Formula; Case; Method; Remark; Result
SiF2I2(ads) → SiF2I(ads) + I(ads) on CoSi(100) with mixed Co/Si termination; -; RPBE//rev-vdW-DF2; -; "E_TS − E_IS, with the adsorbed reactant as initial state 0.12 eV; E_TS relative to the gas-phase reactant -0.03 eV"
cyclopentadienyl transfer from adsorbed Al(CH3CH(CH2)CH3)(Cp) to the Al/Rh-terminated RhAl(110) surface to leave adsorbed Al(CH3CH(CH2)CH3); -; optB88-vdW//rev-vdW-DF2; the same calculation in rev-vdW-DF2 missed its lab check; E_TS − E_IS, with the adsorbed reactant as initial state 0.20 eV
the reaction SiClOH* → OH* + SiCl* on Si-terminated tetragonal MoSi2(112); -; r2SCAN+rVV10//rev-vdW-DF2; "the same calculation in rev-vdW-DF2 missed its lab check; the surface itself rearranges"; E_TS − E_IS, with the adsorbed reactant as initial state 0.49 eV
Mo(NH)(CO)2* dissociation to Mo(CO)2* + NH* on β-Mo2N(001) (Mo/N termination); -; optB88-vdW//rev-vdW-DF2; the same calculation in rev-vdW-DF2 missed its lab check; E_TS − E_IS, with the adsorbed reactant as initial state 0.70 eV
reaction CO* → C* + O* on Sc/Si-terminated ScSi(010) (axes c < a < b); -; RPBE//rev-vdW-DF2; the program warned about an electronic state; "E_TS − E_IS, with the adsorbed reactant as initial state 0.77 eV; E_TS relative to the gas-phase reactant -0.39 eV"
reaction RhCp(CO)2* → RhCp(CO)* + CO* on Rh(111); -; RPBE//rev-vdW-DF2; it probably has a faster way to split; "E_TS − E_IS, with the adsorbed reactant as initial state 0.03 eV; E_TS relative to the gas-phase reactant -1.39 eV"
H2* → 2 H* on Cp-precovered Mo(110) (2.3 Cp/nm²); supercell area of 1.75 nm²; RPBE//rev-vdW-DF2; an adsorbed state may be short-lived; E_TS − E_IS, with the adsorbed reactant as initial state 0.03 eV
the reaction CH3CH(CH3)NC(CH3)NC(CH3)CH3* → CH3CH(CH3)NC(CH3)NC(CH2)CH3* + H* on Ni-terminated δ-Ni2Si(100) (axes b < a < c); -; rev-vdW-DF2; this method missed its lab check; "E_TS − E_IS, with the adsorbed reactant as initial state 0.61 eV; E_TS relative to the gas-phase reactant -1.84 eV"
elementary step SiF4* + * → SiF3* + F* on CoSi2(111) with Si termination; -; r2SCAN+rVV10//rev-vdW-DF2; the same calculation in rev-vdW-DF2 missed its lab check; "E_TS − E_IS, with the adsorbed reactant as initial state 1.09 eV; E_TS relative to the gas-phase reactant 0.85 eV"
the reaction CH2NH2* → CH2NH* + H* on Al/Co-terminated CoAl(110); -; r2SCAN+rVV10//rev-vdW-DF2; "the same calculation in rev-vdW-DF2 missed its lab check; the slab's lower magnetic state isn't used"; E_TS − E_IS, with the adsorbed reactant as initial state 0.80 eV
AlH(CH3)2_ad → AlH(CH3)_ad + CH3_ad on CuAl2(001) (θ phase, Al-terminated, 6.8 preadsorbed CH3/nm²); supercell area of 1.46 nm²; RPBE//rev-vdW-DF2; "the surface itself rearranges; the layer rearranges into a higher form than its reference, and a lower one may exist; the saddle has no imaginary mode on a rigid slab; the reactant is unbound in this method, so this means little"; E_TS − E_IS, with the adsorbed reactant as initial state 0.63 eV
Hf(NH2)Cl2(ads) → Hf(NH2)Cl(ads) + Cl(ads) on HfN(100) with mixed Hf/N termination; -; RPBE//rev-vdW-DF2; -; E_TS − E_IS, with the adsorbed reactant as initial state 0.31 eV
CH2NH(ads) → CH2N(ads) + H(ads) on Al3Sc(111) with mixed Al/Sc termination; -; r2SCAN+rVV10//rev-vdW-DF2; the same calculation in rev-vdW-DF2 missed its lab check; "E_TS − E_IS, with the adsorbed reactant as initial state 1.52 eV; E_TS relative to the gas-phase reactant -0.79 eV"
cyclo[CH(SiCl3)CHCHCHCH](ad) → C5H5(ad) + SiCl3(ad) reaction on the Si termination of TiSi(210) (unit cell with b < c < a); -; RPBE//rev-vdW-DF2; the reactant is unbound in this method, so this means little; E_TS − E_IS, with the adsorbed reactant as initial state 1.15 eV
reaction Al(EtCp)(CH3)2* → Al(EtCp)(CH3)* + CH3* on Al/Ir-terminated IrAl(110); -; r2SCAN+rVV10//rev-vdW-DF2; the same calculation in rev-vdW-DF2 missed its lab check; "E_TS − E_IS, with the adsorbed reactant as initial state 0.25 eV; E_TS relative to the gas-phase reactant -3.49 eV"
bond scission of adsorbed CH2CHCCH that gives CHCHCCH* and H* on copper (111); -; rev-vdW-DF2; this method missed its lab check; "E_TS − E_IS, with the adsorbed reactant as initial state 1.28 eV; E_TS relative to the gas-phase reactant -0.15 eV"
splitting of surface-bound SiHOC(CH3)(CHC(CH3)(O)) into surface-bound SiOC(CH3)(CHC(CH3)(O)) and one H adatom on the CsCl-type RuSi(110) slab terminated by Ru and Si; -; RPBE//rev-vdW-DF2; -; E_TS − E_IS, with the adsorbed reactant as initial state 0.79 eV
the reaction Al(acac)Cl* → AlCl* + acac* on Al-terminated RuAl(100); acac: acetylacetonate; RPBE//rev-vdW-DF2; -; E_TS − E_IS, with the adsorbed reactant as initial state 1.59 eV
the reaction SiCl2F2* → SiCl2F* + F* on Si-terminated Mo5Si3(110); -; r2SCAN+rVV10//rev-vdW-DF2; the same calculation in rev-vdW-DF2 missed its lab check; "E_TS − E_IS, with the adsorbed reactant as initial state 1.03 eV; E_TS relative to the gas-phase reactant 0.66 eV"
elementary step COH* + * → CO* + H* on Mo3Si(110) with Si termination; -; RPBE//rev-vdW-DF2; -; E_TS − E_IS, with the adsorbed reactant as initial state 0.44 eV
elementary step cyclo[C(CH2CH3)(SiI)CHCHCHCH]* → C5H4Et* + SiI* on IrSi(011) (Si termination, cell axes b < a < c); -; optB88-vdW//rev-vdW-DF2; the same calculation in rev-vdW-DF2 missed its lab check; E_TS − E_IS, with the adsorbed reactant as initial state 1.07 eV
the reaction CH2CCC* → CH2C* + C2* on Ru(10-15); -; rev-vdW-DF2; this method missed its lab check; E_TS − E_IS, with the adsorbed reactant as initial state 0.93 eV
decomposition of adsorbed Al(CH3CH(CH3)O)(CH3) to adsorbed Al(CH3) and CH3CH(CH3)O fragments on the Al-terminated (110) surface of γ-TiAl; -; RPBE//rev-vdW-DF2; -; E_TS − E_IS, with the adsorbed reactant as initial state 0.68 eV
CH3OH(ads) → CH2OH(ads) + H(ads) on NiSi(111) with mixed Ni/Si termination; -; RPBE//rev-vdW-DF2; -; "E_TS − E_IS, with the adsorbed reactant as initial state 1.54 eV; E_TS relative to the gas-phase reactant 1.30 eV"